DFT results

According to GGA-PBEsol, PtPdGeSi (P21/m) (+1% biaxial strain in the (100) plane, other dimensions held) has an electronic density of states near the Fermi level (within about 0.2 eV) of 0.277 states/eV per atom, a strain energy per atom of 3.249 meV per atom and a mean in-plane normal stress in the tension-positive convention of 3.404 GPa.
At the r²SCAN level, NaLiTa₂S₆ (Cmmm) shows an electronic density of states near the Fermi level (within about 0.2 eV) of 0.153 states/eV per atom.
At the LDA level, GeSnSeTe (P6̄m2) shows an electronic density of states near the Fermi level (within about 0.2 eV) of 0.156 states/eV per atom.
At the GGA-PBEsol level, Ta₃Pb (Pm3̄n) shows an electronic density of states near the Fermi level (within about 0.2 eV) of 1.046 states/eV per atom.
According to r2SCAN+rVV10, L12 Ni3Fe (Pm-3m) has an electronic density of states near the Fermi level (within about 0.2 eV) of 0.575 states/eV per atom, an average Fermi velocity of 3.896 10⁵ m/s, a DOS spin polarization near E_F of -57.74 % and a maximum local spin moment of 3.105 Bohr magnetons. When it is measured, the ordered moment is 2.97 μB (Cu3Au type, for Fe, ordered, neutron diffraction).
According to r²SCAN, fcc Tc has an electronic density of states near the Fermi level (within about 0.2 eV) of 1.034 states/eV per atom, an average Fermi velocity of 7.106 10⁵ m/s, a Hill-averaged shear modulus G_H of 141.9 GPa, a VRH-averaged elastic modulus E of 371.2 GPa, an elastic stiffness c11 of 455.9 GPa and an elastic stiffness c12 of 255.2 GPa. In the lab, Tc (hcp, P63/mmc) shows a shear modulus of 122 GPa (polycrystal, 298 K) and a Young's modulus of 322 GPa.
At the GGA-PBE level, WTeO6 (P4/mmm) (remark: doubtful) shows an electronic density of states near the Fermi level (within about 0.2 eV) of 0.122 states/eV per atom.
At the GGA-PBEsol level, ZrTi₄N₅ (I4/m) (-3% uniaxial strain along [100]) shows an electronic density of states near the Fermi level (within about 0.2 eV) of 0.412 states/eV per atom, a strain energy per atom of 15.02 meV per atom and a longitudinal stress in uniaxial tension (+) or compression (−) of -16.77 GPa.
At the r²SCAN level, Ag₂InVO₅ (P4mm) (remark: doubtful) shows an electronic density of states near the Fermi level (within about 0.2 eV) of 0.208 states/eV per atom.
At the r²SCAN level, SnTiO₂Te (Pmm2) shows an electronic density of states near the Fermi level (within about 0.2 eV) of 0.066 states/eV per atom.
According to LDA, Ti₄HfCN₄ (R3m) (-2.25% biaxial strain in the (0001) plane, other dimensions held) has an electronic density of states near the Fermi level (within about 0.2 eV) of 0.328 states/eV per atom, a strain energy per atom of 22.73 meV per atom and a mean in-plane normal stress in the tension-positive convention of -17.47 GPa.
At the GGA-PBEsol level, Nb₃Ta₃Al₂ (Pmm2) (on the lattice of Nb3Mo3Al2) shows an electronic density of states near the Fermi level (within about 0.2 eV) of 1.325 states/eV per atom.
At the revTPSS level, InP (P63/mmc) shows an electronic density of states near the Fermi level (within about 0.2 eV) of 0.336 states/eV per atom, an average Fermi velocity of 6.723 10⁵ m/s and a total energy per atom referenced to the wurtzite (B4) structure of 199.4 meV per atom.
According to AM05, La₂PtO₄ (I4/mmm) has an electronic density of states near the Fermi level (within about 0.2 eV) of 0.266 states/eV per atom.
According to GGA-PBEsol, Ta4VN5 (P-6m2) (+1.6% biaxial strain in the (0001) plane, other dimensions held) has an electronic density of states near the Fermi level (within about 0.2 eV) of 0.079 states/eV per atom, a strain energy per atom of 13.37 meV per atom and a mean in-plane normal stress in the tension-positive convention of 12.84 GPa.
According to GGA-PBE, AlWN₂ (P3̄m1) has an electronic density of states near the Fermi level (within about 0.2 eV) of 0.242 states/eV per atom and an average Fermi velocity of 7.199 10⁵ m/s.
According to GGA-PBE, Pd₂Ni₂AuIn₅ (Pm) (+2% biaxial strain in the (001) plane, other dimensions held) (remark: doubtful) has an electronic density of states near the Fermi level (within about 0.2 eV) of 0.423 states/eV per atom.
According to GGA-PBEsol, NbRu (P4/mmm) (remark: doubtful: the average over energy may be far from the value at the Fermi level itself, and can even change the other way) has an electronic density of states near the Fermi level (within about 0.2 eV) of 1.159 states/eV per atom.
According to GGA-PBE, ZrAl₂Pb (Pmm2) (on the lattice of ZrAl2Sn) has an electronic density of states near the Fermi level (within about 0.2 eV) of 0.416 states/eV per atom.
At the GGA-PBEsol level, Ga₂CuIn (P4/mmm) shows an electronic density of states near the Fermi level (within about 0.2 eV) of 0.416 states/eV per atom, an average Fermi velocity of 12.05 10⁵ m/s, a Hill-averaged shear modulus G_H of 3.53 GPa, a VRH-averaged elastic modulus E of 10.40 GPa, an elastic stiffness c11 of 90.89 GPa and an elastic stiffness c12 of 55.07 GPa.
At the GGA-PBE level, CoPtAsI (P3m1) shows an electronic density of states near the Fermi level (within about 0.2 eV) of 0.637 states/eV per atom, an average Fermi velocity of 2.507 10⁵ m/s, a DOS spin polarization near E_F of -26.23 % and a maximum local spin moment of 0.355 Bohr magnetons.
At the LDA level, Nb₃Si₄As₂ (C222) shows an electronic density of states near the Fermi level (within about 0.2 eV) of 0.337 states/eV per atom.
At the GGA-PBEsol level, NbW₇ (Im3̄m) shows an electronic density of states near the Fermi level (within about 0.2 eV) of 0.441 states/eV per atom.
At the GGA-PBEsol level, FeSi₂ (P4/mmm) shows an electronic density of states near the Fermi level (within about 0.2 eV) of 0.359 states/eV per atom and an average Fermi velocity of 2.350 10⁵ m/s.